Simulation summary

formula	space group	system	theory	remark	result
polar orthorhombic Hf0.5Zr0.5O2 (space group Pca2_1) with 6.25% of the cations replaced by Nb and 3.12% of the anions replaced by N	-	fully relaxed, single Hf15Zr15Nb2O62N2 SQS	DFT-LDA	not checked against measurements	mean optical dielectric constant 5.57
splitting of a free NbCl2 molecule into neutral NbCl and Cl fragments	-	-	ωB97M-V//ωB97X-D3(BJ)	not checked against measurements	bond strength (BDE, 0 K) 5.01 eV
the gas-phase silylation HfI4 + Si2H6 → Hf(SiH3)I3 + SiH3I	-	-	transition-state theory with Eckart tunneling on ωB97M-V//ωB97X-D3(BJ)	not checked against measurements	log10 k_HPL at 100 °C (k in cm³/molecule/s) -34.2; log10 k_HPL at 200 °C (k in cm³/molecule/s) -30.0; log10 k_HPL at 300 °C (k in cm³/molecule/s) -27.3; log10 k_HPL at 400 °C (k in cm³/molecule/s) -25.3
the gas-phase dissociative ionization e⁻ + V(OH)2 → V(OH)⁺ + OH + 2 e⁻	-	-	ωB97M-V//ωB97X-D3(BJ)	not checked against measurements	thermodynamic threshold energy at 0 K 11.86 eV
BiPh3 adsorbed on bare Cu(111)	-	undissociated, 0.67 molecules/nm²	r²SCAN+rVV10	at best metastable, as a reacted form is lower in r2SCAN+rVV10	net atoms-in-molecules (Bader) charge on the adsorbate 0.19 e; adsorption-induced work function change -0.96 eV
Σ9 (552)/(-1-12)[1-10] asymmetric tilt grain boundary in bcc Nb	-	-	PBEsol + Landauer transport	the same calculation in r2SCAN missed its lab check	specific resistance 0.545 fΩ m²; mean electron reflection probability for incidence from the (552) grain 50.6 %; mean electron reflection probability for incidence from the (-1-12) grain 51.0 %; Landauer conductance per unit area 0.9316 ×10¹⁵ S/m²
wurtzite AlN with 25% Sc on the cation sublattice, the Sc atoms filling neighboring basal planes in turn	-	Al36Sc12N48 periodic cell, no epitaxial constraint, relaxed lattice, free of domain walls	HSE06 hybrid DFT	-	piezo coefficient d33 6.8 pm/V; piezo coefficient d31 -2.8 pm/V; piezo coefficient d15 -6.1 pm/V; effective thin-film piezoelectric constant d33,f, clamped in plane, along c 4.59 pm/V
GaN (P63mc) with Cd on 1.39% of the Ga sites (6.1×10²⁰ cm⁻³)	-	periodic array of neutral dopants, at the undoped r2SCAN lattice, no spin-orbit coupling	TASK on r²SCAN geometries	not checked against measurements; its carriers are neither clearly free nor bound; the valence band edge is ill-defined	computed mean energy of the in-gap dopant band (minority spin, VBM = 0) 0.07 eV; computed bottom of the in-gap minority-spin impurity band, measured from the valence band maximum 0.00 eV; computed top of the spin-down (minority) in-gap impurity band, referenced to the valence band top 0.15 eV; occupied fraction of the minority-spin impurity band in the gap 42 %; Cd character of the minority-spin in-gap impurity band 8 %; degree of localisation of the minority-spin in-gap impurity band on the atoms neighbouring Cd 31 %
zinc(II) oxide	-	substitutional Sb on the Zn site, minimum-energy configuration at every charge state	r2SCAN meta-GGA	not checked against measurements	lowest diagonal component of the elastic dipole tensor in its principal axes, for charge state +1 and a Fermi level at the valence band edge (positive if it swells the crystal) 8.6 eV; middle of the three eigenvalues of the elastic dipole P, charge state q = +1, Fermi level pinned at the VBM, P > 0 for expansion 12.6 eV; P_max(q = +1, EF = E_VBM), largest eigenvalue of the elastic dipole tensor (positive = expansion) 12.8 eV
F-covered AlN(10-10) at a coverage of 19.4 F atoms/nm², starting from the clean surface	-	removal of one surface atom as AlF3(g), in-plane supercell area: 0.93 nm2	rev-vdW-DF2//r²SCAN+rVV10	not checked against measurements; a rebuilt layer, which a real surface needn't reach; an upper bound	removal energy of the most easily removed site found, with surface species providing any ligands 2.71 eV
In-Ga-Zn oxide (amorphous, 1:1:4 metal atomic ratio)	-	Zn atom (bonded to 4 O; 2.84 Å from the defect) at interstitial H (charge -1; as a hydroxyl; nearest metals Zn at 2.2 Å, Zn at 2.7 Å, In at 2.7 Å, Zn at 2.7 Å and Zn at 2.8 Å)	LAK on r²SCAN geometries	such values missed their lab check; a learned potential made the glass; it may ionize in a larger cell; metals trap two of the electrons, and in HSE06 such forms are almost never as stable as charge +1	C_Q(⁶⁷Zn) -33.7 MHz
the gas-phase reaction TaEt2 → TaEt + Et	-	-	CCSD(T)//PBE0-D3(BJ)	-	bond dissociation enthalpy at 298 K 304.1 kJ/mol
aqueous conversion of [GaCl3(H2O)] (tetrahedral, singlet) to [GaCl3(H2O)3] (octahedral, singlet)	-	H₂O(l) used to balance the equation	r²SCAN-D4/SMD//B3LYP-D4 with no outer waters	not checked against measurements	ΔG°(25 °C) 18.7 kJ/mol
vacant O site at the 180° domain wall lying in the (010) plane of the polar o-phase (Pca2₁) of Hf0.5Zr0.5O2	-	sign change of the tetragonal order parameter at a locally Pbca wall, polar sheets in register, layer-by-layer cation order along c, charge +2 defect at (x, y, z) = (0.25, 0.25, 0.25) of the nonpolar parent cell, 4-fold O site, one every 53 Å² of wall, O crosses the metal plane during wall migration	PBEsol on r²SCAN+rVV10 geometries	not checked against measurements	energy barrier for moving the defect-free domain wall over the same wall area 0.729 eV
gas-phase ion-pair formation e⁻ + ZrCl3(OMe) → ZrCl2(OMe)⁺ + Cl⁻ + e⁻	-	-	B2GP-PLYP-D3(BJ)//ωB97X-D3(BJ)	not checked against measurements	thermodynamic threshold energy at 0 K 8.63 eV
iridium copper boride (IrCuB)	Fdd2, No. 43	crystal structure from r2SCAN, cell edges c, a, b in order of increasing length	r²SCAN + Boltzmann transport with a constant mean free path	this method missed its lab check; the bands' parts of the mean Hall coefficient nearly cancel, so unequal scattering could change even its sign	weak-field ordinary Hall coefficient at 295 K with the magnetic field along the a axis 1.65 ×10⁻¹⁰ m³/C; normal Hall coefficient at 295 K (low field along b, negative for n-type conduction) -2.22 ×10⁻¹⁰ m³/C; weak-field ordinary Hall constant at 295 K for a c-axis field (positive if hole-like) 8.38 ×10⁻¹⁰ m³/C; ordinary ⟨RH⟩ (295 K, B → 0, orientation average) 2.60 ×10⁻¹⁰ m³/C
Sr(NH3)(H2O)8²⁺ (aq)	-	tricapped trigonal prismatic, singlet	B3LYP-D4/C-PCM with no outer waters	-	length of the Sr–ammine bond 2.722 Å; length of the shortest Sr–OH₂ bond 2.649 Å; d_max(Sr–OH2) 2.796 Å
hydroxylated m-HfO2(-111) surface (OH coverage: 2.3 nm⁻² terminal, 2.3 nm⁻² bridging)	-	band of the O-H stretch of hydrogen-bonded OH bonded to two Hf (the higher in wavenumber of 2 such; one mode per cell) at the reacting site before the step (O)2HfCl2* + H2O → (O)2HfCl(OH)* + HCl (earlier: HfCl4 binds at O-H and loses Cl as HCl, then the grafted group loses Cl as HCl to another O-H), slab model with a cell area of 1.3 nm²	GGA-PBEsol	not checked against measurements; rough, from few k-points	infrared intensity per cell, sum of the two in-plane polarizations 1500 km/mol
molybdenum phosphide	P-6m2, No. 187	free-standing (10-10) nanofilm (thickness 0.84 nm), 6 atomic layers thick, different top and bottom surfaces, ordered adsorption of H (9.7 atoms/nm²) on the P-terminated top only, conduction along [0001] at 300 K	PBEsol + non-self-consistent spin-orbit coupling on rescaled r²SCAN geometries	not checked against measurements	ballistic conductance per unit width G/W 7.92 G₀/nm; specific ballistic conductance Gb/A 0.735 ×10¹⁵ S/m²; Sharvin conductance per unit area relative to the bulk value 0.970; CRTA conductivity divided by the bulk value at identical τ 0.519; fraction of the adsorbate-free film's ballistic conductance along the same lattice direction 0.916
silicon	-	Ge-vacancy complex (V_Si–Ge_Si), charge +1, spin 1/2, about Cs symmetry, nucleus: Si with 4 Si at 2.36 Å, 5.92 Å from the atom with the most spin, mean of 2 alike	HSE06 hybrid DFT	sensitive to the k-mesh; the isotropic part lacks core polarization	smallest-magnitude principal value of the ²⁹Si hyperfine tensor -9.01 MHz; intermediate-magnitude principal value of the ²⁹Si hyperfine tensor -9.42 MHz; ²⁹Si A-tensor eigenvalue of greatest magnitude -14.8 MHz
reaction Al(hfac)(CH3)2* → Al(hfac)(CH3)* + CH3* on Rh(111)	-	hfac: hexafluoroacetylacetonate	harmonic transition-state theory on rev-vdW-DF2	this method missed its lab check on barriers; a bond is so stretched that an adsorbate may be little more than its pieces; the barrier may be far too high, as the path may not begin at the reactant's lowest pose; the path may not begin at the reactant's pose	log₁₀ of the forward rate constant kf (s⁻¹) at 200 °C 8.3; log₁₀ of the forward rate constant kf (s⁻¹) at 300 °C 9.0; log₁₀ of the forward rate constant kf (s⁻¹) at 400 °C 9.5
zirconium mononitride	Fm-3m, No. 225	substitutional Zn on the Zr site	r2SCAN meta-GGA	-	Zn Bader charge 1.16 e; Zn site moment, m(Zn) 0.0 Bohr magnetons; relaxation volume -2.6 Å3; minimum Zn-N distance 2.28 Å
gallium(III) nitride	-	substitutional Mn on the Ga site, charge +2, spin 1, about C3v symmetry, nucleus: Mn with 4 N at 1.81 Å, part of the defect and with the most spin	HSE06 hybrid DFT	transition-metal guests' couplings missed their lab check; the orbital term is left out, and may be large	A_iso(⁵⁵Mn) -70.7 MHz; A_aniso(⁵⁵Mn) (A∥ = A_iso + 2A_aniso) 2.42 MHz
isolated iridium adatom on the (0001) surface of titanium subjected to 3% tensile biaxial strain	-	-	transition-state theory on RPBE with PBEsol's prefactor	not checked against measurements; the prefactor is assumed, and may be tenfold off	atomic exchange rate per path, adatom with surface atom, at 25 °C 4.1e-10 s⁻¹; atomic exchange rate per path, adatom with surface atom, at 100 °C 9.7e-06 s⁻¹; atomic exchange rate per path, adatom with surface atom, at 250 °C 0.94 s⁻¹; atomic exchange rate per path, adatom with surface atom, at 400 °C 540 s⁻¹